DFT results

* a-SiO2 with an OH site density of 4.1 sites/nm², HCOOH adsorbed, 1.45 nm² supercell: rev-vdW-DF2//r²SCAN+rVV10 (remark: not checked against measurements; one patch of a glass that a learned potential made; the slab has a lower form) E_ads of the molecule (negative = bound) -0.85 eV
* clean W(110) surface, dichlorobis(cyclopentadienyl)hafnium adsorbed on a full inhibitor layer of butanethiol (bound by BuSH → C4H9* + S* + ½ H2; 2.7 per nm²), less one molecule per cell,, 1.48 nm² supercell: optB88-vdW//r²SCAN+rVV10 (remark: not checked against measurements; the inhibitors move aside, over an unknown barrier) E_ads of the molecule (negative = bound) -1.15 eV
* β-Si3N4(0001) terminated with 6.0 Cl/nm² and 6.0 NH/nm², (dimethylamino)trimethylsilane adsorbed, 1.50 nm² supercell: rev-vdW-DF2//r²SCAN+rVV10 (remark: not checked against measurements) E_ads of the molecule (negative = bound) -0.39 eV
* clean a-Al2O3 surface, tetrakis(dimethylamido)hafnium adsorbed on a full inhibitor layer of (dimethylamino)trimethylsilane (bound by SiMe3(NMe2) → SiC4H12N* + CH3*; 0.9 per nm²), 1.11 nm² supercell: optB88-vdW//r²SCAN+rVV10 (remark: not checked against measurements; one patch of a glass that a learned potential made) E_ads of the molecule (negative = bound) -1.41 eV
* a-HfO2 with an OH site density of 6.7 sites/nm², HfI4 adsorbed on a full inhibitor layer of aniline (bound by aniline + OH* → C6H6N* + H2O; 4.2 per nm²), 1.19 nm² supercell: rev-vdW-DF2//r²SCAN+rVV10 (remark: not checked against measurements; one patch of a glass that a learned potential made) E_ads of the molecule (negative = bound) -0.49 eV
* clean Ru(0001) surface, tetrakis(dimethylamido)hafnium adsorbed on a full inhibitor layer of pivalic acid (bound by tBuCOOH → C5H9O2* + ½ H2; 3.8 per nm²), less one molecule per cell,, 1.57 nm² supercell: rev-vdW-DF2//r²SCAN+rVV10 (remark: not checked against measurements) E_ads of the molecule (negative = bound) -0.84 eV
* pristine TiN(100), MoOF4 adsorbed on a full inhibitor layer of acetic acid (bound by AcOH → C2H3O2* + ½ H2; 5.6 per nm²), less one molecule per cell,, 1.78 nm² supercell: optB88-vdW//r²SCAN+rVV10 (remark: not checked against measurements) E_ads of the molecule (negative = bound) -3.13 eV
* clean Mo(110) surface, tricarbonyl(cycloheptatriene)molybdenum adsorbed, 1.12 nm² supercell: rev-vdW-DF2//r²SCAN+rVV10 (remark: this method missed its lab check on desorption; the adsorbed molecule has a nearly broken bond) E_ads of the molecule (negative = bound) -5.33 eV